{"compound": "Ga on As's site near the interface of Al2O3 on In0.5Ga0.5As(110)", "system": "9.1 Å into the In0.5Ga0.5As from interface 2, the lower (110) face of In0.5Ga0.5As against Al2O3, at a site bonded to 2 Ga + 2 In", "method": "DFT (r2SCAN)", "remark": "one site in one model; one charge is only metastable; the same calculation in HSE06 missed its lab check", "(+1/0) charge transition level above the VBM of In0.5Ga0.5As [eV]": -0.19, "(-1/-2) charge transition level above the VBM of In0.5Ga0.5As [eV]": 0.42}
{"compound": "missing arsenic atom near the interface of In0.5Ga0.5As coherently grown on InP(001)", "system": "6.6 Å into the In0.5Ga0.5As from interface 1, at a site bonded to 2 Ga + 2 In", "method": "TASK", "remark": "one site in one model; one charge is only metastable; the defect moves or rebonds away from this site; not converged with the cell's size; the same calculation in HSE06 missed its lab check", "(-1/-3) charge transition level above the VBM of In0.5Ga0.5As [eV]": 1.03, "(-2/-3) charge transition level above the VBM of In0.5Ga0.5As [eV]": 0.94}